According to r2SCAN-D4//ωB97X-D3(BJ), gaseous NHF⁺ (singlet, cation of: fluorohydridonitrogen) (remark: a ground state's spin is unsure) has an electronic energy of the triplet state with respect to the singlet state of -0.02 eV.
According to rev-vdW-DF2, the band of the C-N stretch of N bonded to C and Mo (mixed with the skeletal bend at C bonded to three C and N; Mo-N stretch of N bonded to C and Mo; one mode per cell) at the reacting site after the step O-H* + Mo(NtBu)2(NMe2)2 → O-Mo(NtBu)2(NMe2)* + HNMe2 on α-cristobalite SiO$_2$(101) slab bearing 4.9 single silanols (≡Si-OH) per square nanometer of surface (1.6 nm² cell) (remark: such values missed their lab check in r2SCAN+rVV10; the product may have lower forms) has a harmonic frequency of 1232 1/cm.